At the HSE level, the Sn$_{Hf}$-Li$_{i}$ associate in monoclinic HfO$_2$ (P2$_1$/c) (charge-state-specific ground-state geometry) (remark: not checked against measurements) shows a transition level above the valence band top at a hydrostatic volume change of -1.5% (+1/-1) of 4.415 eV, a transition level above the valence band top at a hydrostatic volume change of +1.5% (+1/-1) of 4.162 eV, a transition level above the valence band top at -2% biaxial strain in the (001) plane (+1/-1) of 4.602 eV, a transition level above the valence band top at +2% biaxial strain in the (001) plane (+1/-1) of 3.999 eV, a transition level above the valence band top at -1% strain under uniaxial stress along [100] (+1/-1) of 4.339 eV and a transition level above the valence band top at +1% strain under uniaxial stress along [100] (+1/-1) of 4.218 eV.

At the HSE level, Ti on Si's site next to interstitial F in 4H-SiC (P63mc) (in its lowest form at each charge) (remark: its two charges lie on unlike sites or axes; not checked against measurements) shows a transition level above the valence band top at a hydrostatic volume change of -1.5% (+1/-1) of 1.241 eV, a transition level above the valence band top at a hydrostatic volume change of +1.5% (+1/-1) of 1.263 eV, a transition level above the valence band top at -2% biaxial strain in the (001) plane (+1/-1) of 1.241 eV, a transition level above the valence band top at +2% biaxial strain in the (001) plane (+1/-1) of 1.073 eV, a transition level above the valence band top at -1% strain under uniaxial stress along [100] in the most favourable orientation (+1/-1) of 1.198 eV and a transition level above the valence band top at +1% strain under uniaxial stress along [100] in the most favourable orientation (+1/-1) of 1.200 eV.

At the HSE level, B-site vanadium in cubic BAs (charge-state-specific ground-state geometry) (remark: not checked against measurements) shows a transition level above the valence band top at a hydrostatic volume change of -1.5% (0/-1) of 1.467 eV, a transition level above the valence band top at a hydrostatic volume change of +1.5% (0/-1) of 1.629 eV, a transition level above the valence band top at -2% biaxial strain in the (001) plane in the most favourable orientation (0/-1) of 1.287 eV, a transition level above the valence band top at -1% strain under uniaxial stress along [110] in the most favourable orientation (0/-1) of 1.440 eV and a transition level above the valence band top at +1% strain under uniaxial stress along [110] in the most favourable orientation (0/-1) of 1.541 eV.

At the HSE level, the Mg$_{Al}$-Ti$_{Al}$ associate in 2H-AlN (charge-state-specific ground-state geometry) (remark: not checked against measurements) shows a transition level above the valence band top at a hydrostatic volume change of -1.5% (+1/0) of 0.197 eV, a transition level above the valence band top at a hydrostatic volume change of +1.5% (+1/0) of 0.228 eV, a transition level above the valence band top at -2% biaxial strain in the (001) plane (+1/0) of 0.270 eV, a transition level above the valence band top at +2% biaxial strain in the (001) plane (+1/0) of 0.143 eV, a transition level above the valence band top at -1% strain under uniaxial stress along [100] in the most favourable orientation (+1/0) of 0.228 eV and a transition level above the valence band top at +1% strain under uniaxial stress along [100] in the most favourable orientation (+1/0) of 0.199 eV.